Task: estimate the HSE06 on r2SCAN geometries (VASP) result for one Sb atom replacing Si at a (6,2) stacking fault (double Shockley type) on the (0001) plane of SiC (P6$_3$mc, #186) (4H polytype, Zhdanov numbers counted towards the Si face, charge +1) (remark: not checked against measurements; uncertain by about 0.01 eV from the potential step across the fault).
Answer: segregation energy (on the site nearest the fault plane, negative if bound, from the bulk's hexagonal site, from the side of the polar fault on which the guest's energy is lower) 0.117 eV and segregation energy (on the lowest site near the fault, negative if bound, from the bulk's hexagonal site, from the side of the polar fault on which the guest's energy is lower) 0.048 eV

Q: What does r2SCAN give for substitutional Sb solute on the Ru site at a coherent (10-11) twin boundary in Ru (P6$_3$/mmc, #194) (remark: not checked against measurements)?
A: The E$_{seg}$ at the tighter in-plane site of the fault, negative for binding is -0.327 eV.